1. amorphous InGaZnO4 quenched at 270 K/ps, O atom (bonded to 2 Ga and 1 Zn; 2.58 Å from the defect) at an O vacancy (charge +2; the missing O was bonded to 2 In and 1 Ga; nearest metals Ga at 1.9 Å, In at 2.4 Å, In at 2.6 Å, Ga at 3.5 Å and Ga at 3.5 Å): r²SCAN (remark: not checked against measurements; a learned potential made the glass; without the cell's charged background, about 0.2 eV higher per unit of positive charge; with the core hole its sign may differ) initial-state O 1s core-level binding energy shift relative to the O average in the defect-free film 0.27 eV, initial-state oxygen 1s core-electron binding energy minus that of the same atom without the defect 0.15 eV